{"compound": "C₁₆H₁₂FeO₂Se", "space_group": "P1̄", "method": "r²SCAN with spin–orbit coupling", "spin splitting ΔEVB [meV]": 0.00, "valence-band spin-splitting constant [eV Å]": 0.00, "spin splitting ΔCB [meV]": 0.00, "spin-splitting coefficient αCB [eV Å]": 0.00}